{"formula": "Cu", "sg": "Fm-3m", "case": "cleavage through a sheet of Cd on Cu sites in the (111) plane, 4.52 Cd per nm² or 1 per 4 primitive cells of the plane, neutral cell, cut between atomic planes 2.06 Å apart", "xc": "PBEsol on rescaled r2SCAN geometries", "remark": "the same calculation in r2SCAN missed its lab check", "change in relaxed ideal work of fracture per Cd atom (energy at the new surface minus that in the bulk, negative if embrittling) [eV]": -1.02, "relative change in relaxed W_sep vs. the pure crystal [%]": -22.6}
{"formula": "Co", "sg": "P63/mmc", "case": "cleavage through a sheet of Cd on Co sites in the (0001) plane, 4.78 Cd per nm² or 1 per 4 primitive cells of the plane, neutral cell, cut between atomic planes 1.98 Å apart", "xc": "r2SCAN+rVV10 on rescaled PBEsol geometries", "remark": "the same calculation in PBEsol missed its lab check", "change in relaxed ideal work of fracture per Cd atom (energy at the new surface minus that in the bulk, negative if embrittling) [eV]": -2.10, "relative change in relaxed W_sep vs. the pure crystal [%]": -31.4}